Simulation summary

| Crystal | Symmetry | Functional | Energy relative to the composition-weighted average of InAl₃As₄ and InGa₃As₄ in their Amm2 forms [meV atom⁻¹] |
|---|---|---|---|
| ordered In₀.₂₅Al₀.₂₅Ga₀.₅As | Amm2 | HSE | 2.568 |